According to DFT (PBEsol), BiMoN2 in R-3m, No. 166 has a density ρ of 10.31 g cm⁻³, an avg. NN distance rNN of 2.277 Å, a unit-cell edge length a of 3.039 Å, a c of 20.11 Å and a mean Bi-site bond distance (CN = 12) of 2.928 Å.
According to HSE06 hybrid DFT, PtNi2Cu2Al5 in P4mm, No. 99 has a lowest zone-center optical phonon frequency (negative if imaginary) of 61.13 1/cm.
At the B3LYP level, Cd2BO3F in R-3c, No. 167 shows an elastic stiffness constant C33 of 66.39 GPa, an elastic stiffness constant C44 of 2.71 GPa and a Poisson's ratio (Hill) of 0.425.
At the DFT (PBEsol) level, Mg2Hf2SbAs in Cmcm, No. 63 (-1% biaxial strain in the (001) plane) shows a volume per atom of 20.8 Å3/atom.
At the DFT-LDA level, CoRhAg14 in Cmmm, No. 65 shows a net magnetization of 0.09 μB/atom.
According to r2SCAN meta-GGA, CaAg2SnS4 in I-42m, No. 121 has an electron effective mass m* of 0.26 m_e.
At the DFT (PBEsol) level, Mg3STe2 in P3m1, No. 156 shows a ΔHf of -0.97 eV per atom.
At the HSEsol level, LiN3 in R-3m, No. 166 (+1.12% shear strain between [0001] and [1-100]) shows a computed direct gap Eg,dir of 5.381 eV.
At the MACE-MPA-0 (machine-learned potential) level, Nb4Co in Ibam, No. 72 (remark: without LO-TO splitting) shows an ω_max(Γ) of 285 1/cm.
According to r²SCAN-L, Cd3In in Pm-3m, No. 221 (+0.8% biaxial strain in the (001) plane) (remark: doubtful) has an energy difference ΔE with respect to the unstrained lattice of 0.580 meV/atom.
At the DFT (PBEsol) level, Fe5Ga2Si in I4/mmm, No. 139 shows a volume per atom of 10.9 Å3/atom.
At the HSE06 hybrid DFT level, Y3Sc3Al2N8 in R3m, No. 160 (+1.5% uniaxial strain along [1-100]) shows a c of 62.51 Å, a density ρ of 4.994 g cm⁻³, an avg. NN distance rNN of 2.241 Å, a shortest N nearest-neighbour distance of 2.148 Å, a longest N–neighbour distance in the first coordination sphere of 2.377 Å and a mean strain normal to the load axis of -0.375 %.